First-principles data

Crystal  Symmetry  Case  Theory  Calculated band gap [eV]
Au3La2Sb  Pmm2  biaxially strained by -0.5% in the (001) plane  DFT-PBE  0.00